{"formula": "V3Sb", "sg": "Pm-3n", "case": "fixed Nb3Sb cell", "xc": "DFT (PBEsol)", "remark": "without LO-TO splitting", "ω_max(Γ) [cm-1]": 169}